Simulation summary

* amorphous SiO₂ surface with OH at an areal density of 4.1 nm⁻², surface O atom (bonded to Si, and to Hf of the adsorbate; 0.5 Å below the adsorbate-free surface's top heavy atom; one of 3 alike) beside the adsorbed product of the step O-H* + (O)2HfCl2* → (O)3HfCl* + HCl (earlier: HfCl4 binds at O-H and loses Cl as HCl, then the grafted group loses Cl as HCl to another O-H), adsorbed at a surface density of 0.69 × 10¹⁴ per cm²: PBEsol ΔSCF on r²SCAN+rVV10 geometries (remark: its lab check passed, but had no case like this; one small patch, and a learned potential made the glass; the surface is metastable, as it has a lower form; the product may have lower forms) core-level O 1s binding energy (from the vacuum level of the adsorbate-free surface, calibrated to one measured line) 537.45 eV, core-level O 1s binding-energy shift (relative to the substrate's own line) -0.71 eV